Computed values

Q: What does vdW-DF-cx give for Ti4RuPtSi4 [#12]?
A: The volume is 15 Å³/atom.